Computed values

HSE06 gives B on Si's site next to a vacancy of Si in diamond cubic Si (space group Fd-3m) (net spin 1 μB at charge 0 and 2 μB at charge -1) (remark: the spin is unsure; such energies were too low in their lab check) an Eem for electron capture at q = 0 (vertical, if radiative) of 0.13 eV, a vertical absorption energy for exciting an electron from the defect at charge -1 to the conduction band of 0.59 eV, a vertical emission energy for radiative hole capture at charge state -1 of 0.55 eV and a vertical hole photoionization energy of the defect in charge state 0 of 1.01 eV.